Calculations on Sn on Si's site next to interstitial C in diamond cubic Si (space group Fd-3m) (charge 0, Cs symmetry) with HSE06 at r²SCAN's lattice yield an average C–Si bond length (3 bonds of the defect C, 64-site supercell, single k-point) of 1.766 Å.